compound, symmetry, functional, remark, result
Nb8NiRu3, "C2/m, #12", HSE06 hybrid DFT, -, V/N 16.2 Å³/atom
Ta3VMo2, P4/mmm, DFT (PBEsol), -, "bulk resistivity × MFP, basal plane 5.262 10⁻¹⁶ Ω m²; ρλ product along [001] 7.966 10⁻¹⁶ Ω m²; VRH Poisson's ratio 0.364; polycrystalline longitudinal sound velocity 4.840 km/s; isotropic aggregate VS 2.235 km/s; Debye characteristic temperature from elastic data 297.4 K"
Cd3Hg3Se2Te3S, "Cm, #8", PET-OMAD-S (machine-learned potential), -, ΔHf -0.31 eV atom⁻¹
KLaO2, P63/mmc, optPBE-vdW, -, minimum optical phonon frequency ω_min at the Γ point (imaginary modes negative) 36.59 1/cm
Y3Sc2AlN6, "P3m1, #156", PET-OMat-S (machine-learned potential), -, K0 174 GPa
In2BNAs2, "P3m1, #156", DFT (PBEsol), -, density of states N(E) averaged over approximately EF ± 0.2 eV 0.134 states/eV per atom; Hill shear modulus 28.16 GPa; VRH-averaged elastic modulus E 75.74 GPa; C11 114.6 GPa; C12 53.29 GPa; C13 57.02 GPa
SnGeSi4, "P3m1, #156", DFT-LDA, doubtful: the gap is so narrow that the bands may be crossed or inverted, calculated smallest valence-to-conduction band gap at the same k-point 0.253 eV
TlNbO3, P4mm, r2SCAN meta-GGA, -, calculated smallest valence-to-conduction band gap at the same k-point 3.029 eV